DFT results

In$_2$Zn$_3$Ba$_2$ in C2/m, no. 12, $\mathrm{Ga_{Zn}}$ (4-fold site), 1/12 substitution / r²SCAN+SOC / average DOS within approximately ±0.4 eV of the Fermi level 0.648 states/eV per atom